formula & symmetry & system & functional & remark & formation energy E$_{f}$ [eV] \\
\hline
Sc$_{3}$Rh$_{4}$Ga & No. 166 & neutral Ga$_{Sc}$ defect (14-fold site), 32-atom simulation cell, with respect to the elemental phases & HSE06 & doubtful: it includes the strain energy of another functional's geometry & 0.7 \\
NbW$_{3}$S$_{7}$Te & No. 156 & neutral v$_{S}$ defect (site 1 of 7), 36-atom simulation cell, with respect to the elemental phases & BEEF-vdW & doubtful: it includes the strain energy of another functional's geometry & 3.3 \\